r2SCAN on r2SCAN+rVV10 geometries run on substrate-free film comprising 5 (111) cation planes of the cubic ZrO2 crystal (P-43m), at +3% biaxial strain, bare, held to its symmetry (remark: not checked against measurements) finished: total energy of the uncleaved crystal at matching strain relative to that of undeformed monoclinic bulk (space group P21/c) = 152.9 meV per cation
HSE06 on r2SCAN+rVV10 geometries run on a free-standing (110) film of 6 cation layers cut from tetragonal (P42/nmc) HfO2, indexed on a 3.6 × 3.6 × 5.2 Å cell, at -3% biaxial strain, bare (remark: not checked against measurements) finished: total energy of the uncleaved crystal at matching strain relative to that of undeformed monoclinic bulk (space group P21/c) = 255.8 meV per cation